When WMn2Cu2Te6 in P-421m is calculated with r2SCAN+rVV10, the shear modulus is 16 GPa and the Young's modulus is 39 GPa.
We ran r2SCAN meta-GGA on Ta4HfC4As in P63/mmc and found that its shear modulus is 176.8 GPa and its Young's modulus is 436 GPa.